DFT results

Ga2Sn2Bi(100) surface (P4/mbm), 8.5-Å-thick slab by LDA (remark: doubtful: it includes the strain energy of another functional's geometry) → surface energy γ 0.50 J/m^2
CdZnSe2 (R3m), (11-20) surface, 6.2 Å film by r²SCAN → surface energy γ 0.38 J/m^2
AlBiS2(11-20) surface (R-3m), 8.7-Å-thick slab by r²SCAN+SOC (remark: doubtful: it includes the strain energy of another functional's geometry) → surface energy γ 0.50 J/m^2
HfZr2NbN4(11-20) surface (R-3m), 8.0-Å-thick slab by TM (remark: doubtful: it includes the strain energy of another functional's geometry) → surface energy γ 2.98 J/m^2
Rh5Pt2(100) surface (I4/mmm), 5.4-Å-thick slab by PET-OMat-S (machine-learned potential) (remark: doubtful: the cells may differ in a second way, such as a distortion that only some of them made, so their differences needn't come from the stated change) → surface energy γ 2.10 J/m^2
ZrMoGe(010) surface (Pnma), 3.5-Å-thick slab by PET-MAD-S 1.6 (machine-learned potential) → surface energy γ 2.20 J/m^2
TiTa2(110) surface (I4/mmm), 13.9-Å-thick slab by PBEsol+SOC → surface energy γ 2.34 J/m^2
RuIn3(100) surface (P4_2/mnm), 17.5-Å-thick slab by vdW-DF3-opt2 (remark: doubtful: it includes the strain energy of another functional's geometry) → surface energy γ 1.50 J/m^2
trigonal lithium hexafluorozirconate(10-11) surface, 12.6-Å-thick slab by HSE06 → surface energy γ 0.33 J/m^2
InSn3Se4 (P4/mmm), (110) surface, 8.9 Å film by r²SCAN → surface energy γ 0.26 J/m^2
MgLaNiAl(110) surface (Cmc2_1), 7.9-Å-thick slab by r²SCAN+rVV10 → surface energy γ 1.44 J/m^2
Sr8N4O(001) surface (F-43m), 16.2-Å-thick slab by vdW-DF-cx → surface energy γ 0.76 J/m^2